initially bare amorphous HfO2, then modified (added HCl: 10.0 per nm²), recoil ejection of HCl from the surface, kick along the outward normal to the group HCl as a whole, which has no covalent bonds to the surface and whose Cl lies 1.31 Å below the highest atom, 1.19 nm² cell at 0 K, one trajectory after a recoil of 0.4014 eV | r2SCAN molecular dynamics (remark: may be off, as the trajectory didn't conserve energy well; a learned potential made the glass) | force pulling the HCl back (at 35.8 fs): 0.17 eV/Å | force pulling the HCl back (at 74.8 fs): 0.12 eV/Å | force pulling the HCl back (at 119.8 fs): 0.10 eV/Å | force pulling the HCl back (at 169.3 fs): 0.07 eV/Å | force pulling the HCl back (at 224.8 fs): 0.06 eV/Å | force pulling the HCl back (at 286.3 fs): 0.05 eV/Å